DFT results

1. CsNb30C15O6 in C2/m: r2SCAN formation energy -1.0 eV atom⁻¹
2. Si3Te4 in #166: r2SCAN+rVV10 formation energy 0.1 eV atom⁻¹
3. Na5SbO5 in #15: r2SCAN formation energy -1.7 eV atom⁻¹
4. ordered Ga0.25Al0.75Sb in #31: r2SCAN+rVV10 formation energy -0.2 eV atom⁻¹
5. ScNb2N3 in #12: r2SCAN formation energy -1.6 eV atom⁻¹
6. LiLa2CoO6 in #14: r2SCAN formation energy -2.6 eV atom⁻¹
7. LiTi2O2N in #194: r2SCAN formation energy -2.5 eV atom⁻¹
8. Cs4Zn3As2S2 in #12: HSE06+D3 formation energy -0.9 eV atom⁻¹
9. CrNbSe5 in #11: r2SCAN+rVV10 formation energy -0.8 eV atom⁻¹
10. LiIr2O4 spinel: r2SCAN formation energy -1.0 eV atom⁻¹
11. HfTe4 in #11: r2SCAN+rVV10 formation energy -0.6 eV atom⁻¹
12. Zr20Cd7Ga5N12 in P3m1: r2SCAN formation energy -1.2 eV atom⁻¹